First-principles data

Al vacancy on Al-terminated L12 Al3Sc(110), non-reconstructed surface, lowest-γ termination / DFT-PBEsol (remark: the same calculation in r2SCAN missed its lab check on pure metals' adatoms) / migration energy along [001]: 0.87 eV / Ea of diffusion ∥ [001], formation energy included, stoichiometric crystal at 300 °C: 1.29 eV / migration energy barrier transverse to [001]: 1.06 eV / diffusion activation energy Q = E_f + Em across [001], stoichiometric crystal at 300 °C: 1.48 eV
sapphire (aluminum(III) oxide), Sc at the Al position paired with an Al vacancy, at the energy minimum of the migration path / DFT (r2SCAN) (remark: a rival form or path lies close; not checked against measurements) / V_rel (q = -3, EF = VBM): 13.5 Å3 / defect relaxation volume in charge state -3 at EF = E_CBM: -10.3 Å3
decomposition of chemisorbed or physisorbed CO₂ to surface-bound CO and O on N/Ti-terminated TiN(100) / rev-vdW-DF2 / TS O···C distance (bond cleavage): 1.69 angstrom / TS imaginary mode frequency with a frozen slab (absolute value): 274 cm^-1 / net charge on the adsorbate at the saddle point (Bader partitioning): -1.07 e / zero-point energy contribution to the forward activation barrier: -0.10 eV
amorphous In-Ga-Zn-O (In:Ga:Zn = 1:4:1), O atom (bonded to 2 In, 1 Ga and 1 Zn at 1.82 to 2.34 Å), non-defective cell, melt-quench realization 1 / DFT (r2SCAN) (remark: such values missed their lab check; a learned potential made the glass) / ¹⁷O quadrupole coupling constant (C_Q): -3.82 MHz / asymmetry ηQ of the quadrupole coupling tensor: 0.74
gas-phase reaction InH2(nPr) → InH + C3H8 / transition-state theory on r2SCAN-D4//PBE0-D3(BJ) (remark: not checked against measurements) / log10 of the high-pressure-limit rate constant in s⁻¹ at 200 °C: -7.7 / log10 of the high-pressure-limit rate constant in s⁻¹ at 300 °C: -4.1 / log10 of the high-pressure-limit rate constant in s⁻¹ at 400 °C: -1.5
antipolar orthorhombic (Pbca) ZrO2 with Gd on 12.5% of the cation sites, Ti on 6.25% of the cation sites and compensating vacancies on 3.12% of the O sites, stress-free, one quasi-random Zr26Gd4Ti2O62 cell / DFT-PBEsol (remark: not checked against measurements; the polar phase is strongly distorted) / energy difference from the polar Pca2_1 phase, E − E(Pca2_1): 3.2 meV per formula unit
Ti solute at the (10-11)[1-210] STGB in hcp Ru, solute in place of Ru, solute density per area 1.52 nm⁻² / r2SCAN + Landauer transport (remark: this method missed its lab check on pure metals' clean boundaries; may not be converged) / change in specific resistance relative to the clean grain boundary: 0.1 fΩ m² / Sharvin-corrected specific resistance: 0.385 fΩ m² / ⟨R⟩, average electron reflection probability: 38.5 % / Landauer conductance per unit cross-sectional area: 1.000 ×10¹⁵ S/m²
amorphous In-Ga-Zn-O (In:Ga:Zn = 10:1:1), O atom (bonded to 2 In and 1 Ga; to 2 In, 1 Ga and 1 Zn without the defect; 3.08 Å from the defect) at an O vacancy (charge 0; the missing O was bonded to 3 In; nearest metals In at 2.0 Å, In at 2.1 Å, In at 2.3 Å, In at 2.9 Å and Zn at 3.2 Å) / DFT (r2SCAN) (remark: not checked against measurements; a learned potential made the glass; it may ionize in a larger cell; with the core hole its sign may differ) / initial-state O 1s core-level shift (CLS) from the mean O binding energy in the defect-free film: -0.04 eV / initial-state O 1s core-level shift (CLS) from the same atom's binding energy in the pristine structure: 0.19 eV
zinc-blende ZnSe (space group F-43m), Be on Zn's site, neutral / HSE06 (partly with r2SCAN force constants) + T-matrix (remark: not checked against measurements; a lower structure may have been missed; this charge state may not be the stable one) / resonance frequency for phonon scattering: 3.1 THz
pristine m-WO₃(001), ordered monolayer of the thiol C11H22S (R-SH → RS* + H*, R = undec-10-enyl, H* on a surface anion), surface density 1.84 molecules per nm², 1 in each cell / optB88-vdW on rev-vdW-DF2 geometries (remark: this kind of calculation missed its lab check; such changes were mostly too negative; protons moved, so the layer isn't quite the equation's product) / surface-dipole contribution to the work function change on coating (vacuum-level step, no band bending): -1.16 eV
sinoite (disilicon dinitride oxide), O-on-N antisite paired with a Si vacancy, charge -2, spin 1/2, about C1 symmetry, nucleus: Si with 3 N at 1.64 to 1.77 Å and 1 O at 1.65 Å, 3.08 Å from the atom with the most spin / hybrid DFT (HSE06) / atomic spin population (Voronoi partitioning): -0.003 electrons / atomic s spin population ρs (PAW sphere): -0.001 electrons / integrated p spin density inside the atomic PAW sphere: -0.001 electrons / integrated d spin density inside the atomic PAW sphere: 0.001 electrons
gaseous GeMeBr2, name: dibromo(methyl)germanium / binary-encounter-Bethe (BEB) theory on Hartree-Fock orbitals with an ωB97M-V threshold (remark: not checked against measurements) / Maxwellian electron-impact ionization rate coefficient at Te = 2 eV: 4.8e-16 m³/s / Maxwellian electron-impact ionization rate coefficient at Te = 3 eV: 3.7e-15 m³/s / Maxwellian electron-impact ionization rate coefficient at Te = 5 eV: 2.3e-14 m³/s / Maxwellian electron-impact ionization rate coefficient at Te = 10 eV: 1.1e-13 m³/s
Ta₂N (tantalum heminitride) (space group P-31m), Ti at the Ta position / PBEsol on r2SCAN geometries (remark: not checked against measurements) / defect formation energy of dissolved Ti, chemical potentials fixed by bulk Ti and bulk Ta: -0.88 eV
the transition state of the gas-phase oxidative addition Ru(cymene) + NH3 → RuH(cymene)(NH2), singlet path; cymene: p-cymene / ωB97X-D3(BJ) / bond-breaking N···H distance: 1.33 angstrom / Mayer bond order of the breaking N–H bond: 0.48 / bond-forming Ru···N distance: 2.05 angstrom / Mayer bond order (MBO) of the Ru–N bond being formed: 0.47 / bond-forming Ru···H distance: 1.67 angstrom / Mayer bond order (MBO) of the Ru–H bond being formed: 0.54
gas-phase dissociation Al(nBu)Cl2⁺ → AlCl2 + nBu⁺ (rearranged) / ωB97M-V//ωB97X-D3(BJ) (remark: not checked against measurements) / energy of dissociation at 0 K: 1.30 eV
gaseous C4H8N (SMILES [CH]1CCCN1) / ωB97M-V//ωB97X-D3(BJ) (remark: not checked against measurements) / AIE: 5.24 eV